DFT results

Fe3Ag3Se4 (Cm, monoclinic); PBEsol; mean distance from the Ag site to its first shell of neighbours 2.744 Å
AlIn3PAs3 (Pm), at 1.5 GPa; PBE; longest distance from P to its first shell of neighbours 2.579 Å; change in volume -2.472 %